DFT results

CuGdMg (No. 189) | r2SCAN | closest Mg–Cu contact distance: 2.73 Å | closest Gd–Cu contact distance: 3.04 Å
CaEu2Cu2O6 (C2/c) | r2SCAN+U | closest Cu–O contact distance: 1.92 Å | closest Eu–O contact distance: 2.28 Å | closest Ca–O contact distance: 2.32 Å
CaGaSr (No. 12) | r2SCAN | closest Ca–Ga contact distance: 3.11 Å | closest Sr–Ga contact distance: 3.40 Å
PbVI4 (C2/m) | r2SCAN+U+rVV10 | closest V–I contact distance: 2.89 Å | closest Pb–I contact distance: 3.19 Å
epsilon-TiH2 (I4/mmm) | r2SCAN | closest Ti–H contact distance: 1.91 Å
Ge2PdRh2 (No. 127) | r2SCAN | closest Rh–Ge contact distance: 2.49 Å | closest Pd–Ge contact distance: 2.69 Å
O10ScU3 (No. 2) | r2SCAN+U | closest U–O contact distance: 1.86 Å | closest Sc–O contact distance: 2.03 Å
Ca3Cl8Sn (No. 166) | r2SCAN+rVV10 | closest Ca–Cl contact distance: 2.74 Å | closest Sn–Cl contact distance: 2.84 Å
Li3Ge3P7 (P21/m) | r2SCAN | nearest-neighbour spacing d(P–P): 2.21 Å | closest Ge–P contact distance: 2.29 Å | closest Li–P contact distance: 2.46 Å
As2K2OSc2 (No. 139) | r2SCAN | closest Sc–O contact distance: 2.18 Å | closest Sc–As contact distance: 2.83 Å | closest K–O contact distance: 3.04 Å
CaFeO6Te (No. 163) | r2SCAN+U | closest Te–O contact distance: 1.93 Å | closest Fe–O contact distance: 1.95 Å | closest Ca–O contact distance: 2.39 Å
Bi2Pd9Pt (No. 123) | r2SCAN | nearest-neighbour spacing d(Pd–Pd): 2.78 Å | closest Pd–Pt contact distance: 2.78 Å | closest Pd–Bi contact distance: 2.82 Å
BaICl (Pnma) | r2SCAN+rVV10 | closest Ba–Cl contact distance: 3.14 Å | closest Ba–I contact distance: 3.58 Å
Bi2S4Sn3Te2 (No. 166) | r2SCAN+rVV10 | closest Sn–S contact distance: 2.89 Å | closest Bi–S contact distance: 3.01 Å | closest Bi–Te contact distance: 3.01 Å
Ag2F6GaTl (No. 148) | r2SCAN | closest Ga–F contact distance: 1.90 Å | closest Ag–F contact distance: 2.34 Å | closest Tl–F contact distance: 2.71 Å
Cs3Ge2O11U2 (No. 14) | r2SCAN+U | closest Ge–O contact distance: 1.74 Å | closest U–O contact distance: 1.84 Å | closest Cs–O contact distance: 2.91 Å